HfTiGe (10-10) (No. 189) (18.2 Å slab) was studied in HSE06, where its average DOS within approximately ±0.2 eV of the Fermi level equals 0.499 states/eV per atom.

The (100) surface of Co2PtNi (I4/mmm) (7.2 Å film) was studied in PBEsol, where its average DOS within approximately ±0.2 eV of the Fermi level equals 1.361 states/eV per atom, its electron spin polarization in an energy window around E_F equals -69.89 % and its largest on-site spin moment equals 1.952 μB.

Within vdW-DF-cx, CrB-type HfAl (110) (No. 63) (6.2 Å slab) is found to have an average DOS within approximately ±0.2 eV of the Fermi level of 1.243 states/eV per atom.

CaYPt2 (110) (No. 123) (9.8 Å slab) was studied in PBEsol, where its average DOS within approximately ±0.2 eV of the Fermi level equals 0.502 states/eV per atom.

Within optB86b-vdW, Ir3Ga2Al (No. 123) is found to have an average DOS within approximately ±0.2 eV of the Fermi level of 0.378 states/eV per atom.

Within PBEsol, a (001) thin film of Hf2CoNi6 (~12 Å thick, indexed on the ordered crystal's axes, outermost Ni replaced by Pt) is found to have an average DOS within approximately ±0.2 eV of the Fermi level of 1.000 states/eV per atom, an electron spin polarization in an energy window around E_F of -20.51 % and a largest on-site spin moment of 0.859 μB.

Within r2SCAN, MgCu6Zn6 (10-11) (No. 191) (7.6 Å slab) is found to have an average DOS within approximately ±0.2 eV of the Fermi level of 0.354 states/eV per atom.

Hf2Zn3 (No. 63) was studied in r2SCAN, where its average DOS within approximately ±0.2 eV of the Fermi level equals 0.674 states/eV per atom.

Nb7Rh6 (10-11) (No. 166) (13.3 Å slab) was studied in r2SCAN+SOC, where its average DOS within approximately ±0.2 eV of the Fermi level equals 1.034 states/eV per atom.

Within r2SCAN+SOC, the (101) surface of Ti2Ag (I4/mmm) (14.1 Å film) is found to have an average DOS within approximately ±0.2 eV of the Fermi level of 0.853 states/eV per atom.

Within optB88-vdW, a (110) film of TaNiAl2 (about 8 Å thick (on the ordered crystal's own axes), with Ga for the outermost Al) is found to have an average DOS within approximately ±0.2 eV of the Fermi level of 0.542 states/eV per atom.

MoPt5Cu4 (110) (No. 123) (7.8 Å slab) was studied in r2SCAN, where its average DOS within approximately ±0.2 eV of the Fermi level equals 0.696 states/eV per atom.

Zr4N (110) (No. 64) (8.4 Å slab) was studied in LDA, where its average DOS within approximately ±0.2 eV of the Fermi level equals 1.121 states/eV per atom.

Pd6Ge2As (10-10) (No. 189) (11.9 Å slab) was studied in r2SCAN+rVV10, where its average DOS within approximately ±0.2 eV of the Fermi level equals 0.273 states/eV per atom.

Within PBEsol, a (10-11) thin film of iron monostannide (approximately 8 Å thick) is found to have an average DOS within approximately ±0.2 eV of the Fermi level of 0.924 states/eV per atom, an electron spin polarization in an energy window around E_F of -35.69 % and a largest on-site spin moment of 2.340 μB.

The (100) surface of Mg2Rh2Si (P4/mbm) (12.1 Å film) was studied in OFR2, where its average DOS within approximately ±0.2 eV of the Fermi level equals 0.562 states/eV per atom.